Within r²SCAN, the (100) face of Ba₃Au₄In₄ [Immm, #71] (Ba₃Au₄In₄-terminated, with Ba₃Au₄In₄ beneath) is found to have a surface relaxation Δz of the outer Au atoms (relative to the slab center, outward positive) of -0.19 Å and a surface relaxation Δz of the outer In atoms (relative to the slab center, outward positive) of 0.11 Å.